DFT results

According to DFT-PBEsol, Ga2Al2P3Sb (P3m1) has an enthalpy of formation of -0.35 eV atom⁻¹.
At the DFT (LDA) level, VMo3 (Immm) (remark: doubtful: it includes the strain energy of another functional's geometry) shows an enthalpy of formation of -0.09 eV atom⁻¹.
According to DFT (LDA), Ti4Ni5Ag3Al4 (P-43m) (remark: doubtful: it includes the strain energy of another functional's geometry) has an enthalpy of formation of -0.40 eV atom⁻¹.
According to N12, CoWP2 (P63/mmc) has an enthalpy of formation of -0.77 eV atom⁻¹.
According to DFT (r2SCAN), Sr3Al2Si2 (Immm) has an enthalpy of formation of -0.49 eV atom⁻¹.
At the DFT (r2SCAN) level, Cs8Ag3AuBi4 (C2/m) shows an enthalpy of formation of -0.46 eV atom⁻¹.
At the DFT (r2SCAN) level, Ca3RhSn3 (C2/m) shows an enthalpy of formation of -0.75 eV atom⁻¹.
According to MS0, Al4SeS3Te2 (Cm) has an enthalpy of formation of -0.97 eV atom⁻¹.
According to DFT-PBEsol, Sc2PdAg (P4/mmm) has an enthalpy of formation of -0.60 eV atom⁻¹.
At the DFT-PBEsol level, MnRhPtAl (F-43m) shows an enthalpy of formation of -0.66 eV atom⁻¹.
At the MS-PBEl level, Pt3In8Ga (Pm-3m) (remark: doubtful: it includes the strain energy of another functional's geometry) shows an enthalpy of formation of -0.40 eV atom⁻¹.
Experiment gives MoB (phase not stated) a formation enthalpy of -21 kcal/mol (298 K). At the vdW-DF3-opt2 level, β-molybdenum monoboride (Cmcm) (remark: doubtful: it includes the strain energy of another functional's geometry) shows an enthalpy of formation of -0.50 eV atom⁻¹.